Simulation summary

DFT (PBEsol) predicts that hcp Ag (P63/mmc) has a bulk resistivity at room temperature of 2.0 μΩ-cm. Measurements on Ag (Fm-3m) find a resistivity of 1.6 μΩ cm (bulk).
DFT (PBEsol) gives Ba3Ca (Cmmm) a bulk resistivity at room temperature of 60.3 μΩ-cm.
DFT (r2SCAN) gives Ba2Zn3Si (P-6m2) a bulk resistivity at room temperature of 40.3 μΩ-cm.
DFT (r2SCAN) predicts that SrPd2In (R-3m) has a bulk resistivity at room temperature of 9.7 μΩ-cm.
DFT (PBEsol) gives LaZr2Zn (P4/mmm) a bulk resistivity at room temperature of 43.5 μΩ-cm.
DFT (PBEsol) gives MgRh2Zn (Fm-3m) (at the lattice parameters of MgRh2Si) a bulk resistivity at room temperature of 5.6 μΩ-cm.
DFT (PBEsol) gives ZrNiAuAl (P-6m2) a bulk resistivity at room temperature of 37.9 μΩ-cm.
DFT (r2SCAN) predicts that Nb2MoAlC2 (P63mc) has a bulk resistivity at room temperature of 65.8 μΩ-cm.